We ran HSE06 on r2SCAN geometries on a Zn atom (bonded to 4 O; 3.66 Å from the defect) at interstitial H (charge -1; as H on metal; nearest metals Zn at 1.8 Å, In at 1.9 Å, Zn at 2.4 Å, In at 3.3 Å and Zn at 3.4 Å) in amorphous indium gallium zinc oxide with an atomic ratio of In:Ga:Zn = 2:1:2 (remark: such values missed their lab check; a learned potential made the glass; usually not the lowest form at this charge) and found that its ⁶⁷Zn quadrupole coupling C_Q (eQV_zz/h) is -11.3 MHz.

When one Ar atom on free-standing graphene with a six-atom hole (one ring) (physisorbed) is calculated with HSE06-D3(BJ) on r2SCAN+rVV10 geometries, the size of the largest atomic moment that opposes the main one (in its PAW sphere) is 0.58 μB and the size of the largest atomic moment (in its PAW sphere) is 0.58 μB.

We ran r2SCAN+rVV10 on NF3 on clean monoclinic ZrO2(-111) (coverage 0.75 × 10¹⁴ cm⁻², molecular state) (remark: at best metastable, as a reacted form is lower in r2SCAN+rVV10) and found that its Bader net charge on the adsorbed molecule or its fragments is -0.01 e and its vacuum energy level shift on adsorption is -0.17 eV.

When the conversion of surface-bound H2 to 2 H adatoms on the Ir(111) facet with an EtCp surface density of 1.2 per nm² (slab area 1.61 × 10⁻¹⁴ cm² per cell) is calculated with optB88-vdW//rev-vdW-DF2 (remark: not checked against measurements), the reaction energy with each species adsorbed separately is -0.44 eV.

When a tungsten dopant on an aluminum site in AlIr (Pm-3m, no. 221) is calculated with r2SCAN + defect scattering theory (remark: not checked against measurements; may not be converged with the cell's size; spin-orbit coupling would change it), the specific residual resistivity (dilute limit) is 64.2 μΩ cm per at.%.

We ran r2SCAN+rVV10//rev-vdW-DF2 on the reaction AlH(CH2CHCH2)* → Al(CH2CHCH2)* + H* on Al/Co-terminated CoAl(110) (remark: the same calculation in rev-vdW-DF2 missed its lab check; the slab's lower magnetic state isn't used) and found that its E_a from the adsorbed reactant is 0.05 eV.

We ran PBEsol on rutile TiO2 with 2 Al for Ti and 1 O vacancy in 16 formula units (lowest arrangement found, (101) film clamped to the lattice of MoO2, space group P1, the ideal rutile cell's axes) (remark: not checked against measurements; the rutile cell can't hold a distortion that may lower it; for one orientation of the dopants; undoped rutile TiO2 comes out much too soft; includes local shifts around the defects) and found that its average polar shift of Ti in the a direction is 0.014 Å, its average Ti polar off-centering along b is 0.018 Å and its mean polar displacement Δ_Ti along c is 0.054 Å.

When a Ga atom (neighbours O at 1.83, 1.83, 1.87 and 1.88 Å; nearest metal Zn at 3.00 Å; 3.16 Å from the defect) at an O vacancy holding two H (charge +1; as two H on metals; the missing O was bonded to 1 In, 1 Ga and 2 Zn; nearest metals Ga at 1.7 Å, Zn at 1.9 Å, Zn at 2.3 Å, In at 2.8 Å and Zn at 3.5 Å) in amorphous indium gallium zinc oxide with an atomic ratio of In:Ga:Zn = 1:3:2 is calculated with LAK on r2SCAN geometries (remark: a learned potential made the glass; the isotropic part lacks core polarization; this form is never the stable one in HSE06), the a_iso for ⁶⁹Ga is -34.9 MHz, the principal value of A(⁶⁹Ga) with the smallest magnitude is -31.4 MHz, the ⁶⁹Ga HFC tensor principal value of intermediate magnitude is -36.3 MHz and the ⁶⁹Ga hyperfine principal value (largest in magnitude) is -36.9 MHz.

When CH2CNC on O-precovered Ru(0001) (9.8 O/nm²) (slab area 1.02 × 10⁻¹⁴ cm² per cell) is calculated with r2SCAN+rVV10//rev-vdW-DF2 (remark: the same calculation in rev-vdW-DF2 missed its lab check on clean surfaces), the energy of formation from CH4(g), NH3(g) and H2(g) is 5.60 eV and the adsorption energy difference from the bare surface (positive if weaker) is 1.46 eV.

When Ca on Hf's site in HfO2 (Pca21) is calculated with DD-RSH-CAM (remark: a further charge may be stable), the highest stable charge state is 0.00 e and the lowest stable net charge is -2 e.

We ran r²SCAN on the Bi(0001) surface (R-3m, no. 166) (A7 structure, 16.6 Å slab, relaxed in the 1×1 cell, cut between atomic planes 2.53 Å apart, for the Bi atom 1.61 Å below the outermost atom) and found that its z − z_bulk (z along the outward surface normal) is 0.03 Å, its in-plane shift Δr_∥ from the bulk lattice site is 0.00 Å, its QTAIM atomic charge is 0.01 e and its nearest-neighbor Bi-Bi distance is 3.071 Å.

We ran r2SCAN with a full core hole on an O atom (neighbours Zn at 2.05 Å (which has 4 O), Zn at 2.05 Å (4 O), Zn at 2.13 Å (3 O), In at 2.16 Å (5 O); 1.91 Å from the defect) at an O vacancy (charge 0; the missing O was bonded to 1 In and 3 Zn; nearest metals Zn at 1.4 Å, Zn at 1.8 Å, In at 2.0 Å, Zn at 2.5 Å and Zn at 3.1 Å) in amorphous oxide of In and Zn in the atomic ratio 1:3 (remark: such values missed their lab check; a learned potential made the glass; the structure isn't a minimum in HSE06) and found that its defect-induced shift of the same atom's O K-edge onset is -0.87 eV and its shift in the center of gravity of the O K-edge absorption relative to the same atom without the defect is -0.05 eV.